[DFT (r2SCAN)] EuCuTeF in P4/nmm: field gradient Vzz (Eu) = 5.44 ×10²¹ V/m², field gradient's asymmetry (Eu) = 0.00, quadrupole coupling size (Eu) = 119 MHz, highest NQR line (Eu) = 35.6 MHz, field gradient Vzz (Cu) = -0.49 ×10²¹ V/m², field gradient's asymmetry (Cu) = 0.00
[r2SCAN+rVV10 shifted to the HSE06 gap] BaGeS3 in P21/c: refractive index at long wavelengths = 2.39, electronic permittivity = 5.71, refractive index at 589 nm = 2.53, birefringence at long wavelengths = 0.145, birefringence at 589 nm = 0.186, Abbe number = 13